First-principles data

Within r²SCAN+rVV10, the coherent interface of Cu(111) with two sheets of h-BN (matched at 1:1 surface cells, rotated by 0°, BN strained by 0.7% and 0.7%) (remark: not checked against measurements; an idealized interface) is found to have a work of cleaving inside the Cu, leaving its interfacial layer attached of 3.28 J/m².